DFT results

At the DFT-r2SCAN level, Pt6InGe (P4/mmm) shows an unscreened Drude plasma frequency ħω_p of 2.98 eV, a lowest plasmon energy of 20.48 eV, a percentage of solar radiation absorbed by an opaque slab of 40 %, a fraction of daylight transmitted by a 10-nm-thick film of 10 %, a width of the energy range where the principal components of Re ε differ in sign of 0.00 eV and an average interband ε₂ between 800 and 2500 nm of 26.
According to DFT-r2SCAN, MgPd3H (Pm-3m) has an unscreened Drude plasma frequency ħω_p of 5.30 eV, a lowest plasmon energy of 16.99 eV, a percentage of solar radiation absorbed by an opaque slab of 43 %, a fraction of daylight transmitted by a 10-nm-thick film of 24 % and an average interband ε₂ between 800 and 2500 nm of 14.